Calculated properties

## C$_3$Si$_5$ [No. 160], (11-20) surface, thickness t = 4.8 Å
PBE results
avg. NN distance r$_{NN}$: 1.812 angstrom
extent of the slab's atomic coordinates along the surface normal: 4.553 angstrom
shortest interatomic distance d$_{min}$: 1.370 angstrom

## SnSi$_3$C$_4$ [No. 160]
PBE results
cell volume per atom: 11.9 Å^3/atom

## Sn$_2$SeTe [No. 166], (11-20) surface, thickness t = 6.6 Å
LDA results
workfunction: 4.62 eV

## TiVSi$_4$ [No. 22], (110) surface, thickness t = 8.1 Å
revPBE results
workfunction: 4.01 eV

## Sn$_5$SiGe$_6$ [No. 157], neutral Li interstitial defect, 36-atom supercell, referenced to the pure elements
PET-OMat-S (machine-learned potential) results
E$_f$: -0.38 eV

## GeZnSnO4 [Imma]
HSE06@PBE results
theoretical energy gap: 1.47 eV

## MgAg [No. 166], (10-10) surface, thickness t = 5.2 Å
PBEsol results
workfunction: 4.05 eV

## SnGe$_3$Se$_2$Te$_2$ [No. 8]
LDA results
remark: doubtful
hole eff. mass (directional harmonic avg.): 0.182 mₑ